Simulation summary

Task: estimate the DFT (r2SCAN) result for the (2-1-13) surface of rhombohedral Mn3CoSi4 [R3].
Answer: surface energy 1.9 J/m^2

Task: estimate the DFT (r2SCAN) result for the (0 0 1) surface of tetragonal RuPdZnTe [P-4m2].
Answer: surface energy 0.1 J/m^2